First-principles data

| formula | system | functional | remark | quadrupole coupling C_Q of ¹¹⁵In [MHz] |
|---|---|---|---|---|
| amorphous InGaZnO4 quenched at 270 K/ps | In atom (bonded to 6 O at 2.08 to 2.36 Å), non-defective cell, melt-quench realization 7 | r²SCAN with semicore states | such values missed their lab check, which had only other elements; a learned potential made the glass; the sign means little, as η is near 1 | 206 |